First-principles data

| formula | symmetry | functional | result |
|---|---|---|---|
| CoGeNi₂ | P4/mmm, #123 | DFT-PBEsol | C12 192.2 GPa; C13 160.7 GPa; C33 331.1 GPa; C44 128.5 GPa; highest spin moment of any atom 0.629 μ_B; magnetocrystalline anisotropy energy (positive for an easy axis) 0.070 meV per atom |
| AgSeO2F | P21/m | M06-SX | theoretical direct band gap 4.506 eV |